gaseous [B(SMe)3]2 / PBE0-D3(BJ) / central-atom-to-ligand B-S distance 1.798 Å / intrinsic atomic orbital (IAO) charge of the central B atom -0.22 e / central-atom B charge from Bader charge analysis 1.71 e / M–M distance, where M is the central atom 3.605 Å
As substituting for Si at the coincidence interface of C54 TiSi2(001) with Ti-terminated TiN(111), substituting on the most compressed Si site, one solute atom per 1.38 nm², matched at 7:19 surface cells, rotated by 4.2°, TiN strained by -3.1% and -3.6%, with a the shortest axis and c the longest / DFT-r2SCAN (remark: not checked against measurements; an idealized interface, with no sites tried inside the TiN; may not be fully relaxed; the host has moments that may be an artifact; the interface was relaxed in a higher electronic state) / E_seg vs. substitutional solute in bulk TiSi₂ (E_seg < 0: segregation favored) 0.03 eV